DFT results

formula & space group & system & functional & remark & result & measured \\
\hline
Ag6SnSO8 & I41/amd & - & DFT-r2SCAN & - & 589 nm reflectivity 18.64 %; RI at 589 nm 2.433; 589 nm extinction coefficient 0.418; RI at 193 nm 1.735; 193 nm extinction coefficient 0.636 & - \\
WTiMo2Se8 & Cm & N substituting for Se (site 4 of 8), 1 in 16 & HSE06+D3(BJ) & doubtful: the cells may differ in a second way, such as a distortion that only some of them made, so their differences needn't come from the stated change & density of states N(E) averaged over approximately E_F ± 0.4 eV 0.166 states/eV per atom & - \\
Sc3HfO6 & P21/m & - & DFT-r2SCAN & - & mean separation ⟨d⟩ between hafnium and its 8 closest neighbors 2.275 angstrom & - \\
RuCo2NiAl4 & P4/mmm & - & DFT-HSE06 & - & magnetic moment per atom 0.20 Bohr magnetons per atom & - \\
CsCl-type cobalt monosilicide & - & - & PBEsol+DMFT & - & highest long-lived on-site d-electron moment in the paramagnetic (PM) phase 0.264 Bohr magnetons; maximum instantaneous local moment of a d shell 1.314 Bohr magnetons & - \\
HfWTi2O8 & - & (100) film, about 10 Å thick ({100} on the underlying tetragonal axes), with Se for the outermost O & DFT-r2SCAN & - & density of states N(E) averaged over approximately E_F ± 0.2 eV 0.215 states/eV per atom; spin polarization near the Fermi level 64.01 %; highest spin magnetic moment among all atomic sites 0.782 Bohr magnetons & - \\
Pd3Sb2 & Ibam & (010) surface, 10.9 Å film & HSEsol & - & calculated band-gap energy 0.00 eV & - \\
Mn3Ni & Fmmm & - & DFT-r2SCAN & doubtful & density of states N(E) averaged over approximately E_F ± 0.4 eV 0.626 states/eV per atom; spin polarization near the Fermi level -40.73 %; highest spin magnetic moment among all atomic sites 3.792 Bohr magnetons & - \\
orthorhombic perovskite YbVO3 & - & (001) face, 10.3 Å thick & DFT-PBEsol & doubtful & electron work function 3.24 eV & - \\
c-indium oxide & - & chromium substitutional on indium (site 1 of 2), 1/16 substitution & DFT-r2SCAN & - & net spin magnetic moment per cell 3 Bohr magnetons; highest spin magnetic moment among all atomic sites 2.634 Bohr magnetons & - \\
SrPdZnGe2 & I-4m2 & (100) face, 4.3 Å thick & DFT-HSE06 & - & electron work function 3.26 eV & - \\
TaWSi4 & P4/mmm & (110) surface, 6.8 Å film & DFT-HSE06 & - & electron work function 4.27 eV & - \\
strontium carbonate & P21/m & - & SevenNet-l3i5 (machine-learned potential) & - & bulk modulus K 56 GPa & SrCO3 (strontianite (aragonite type), Pnma): bulk modulus = 59 GPa (single crystal, 298 K, adiabatic, aggregate from single-crystal stiffnesses, Brillouin spectroscopy) \\
RaMg2S3 & Immm & (010) surface, 7.8 Å film & DFT-HSE06 & - & EA 2.23 eV & - \\
SrZnCl4 & I41/a & (001) face, 3.6 Å thick & DFT-r2SCAN & - & surface energy 0.24 J m⁻² & - \\
Zr3Zn2O & P4132 & (001) face, 5.4 Å thick & DFT-r2SCAN & - & average distance from each atom to its closest neighbor 2.299 angstrom; slab thickness between the outermost nuclei 4.722 angstrom; shortest interatomic contact 2.082 angstrom & - \\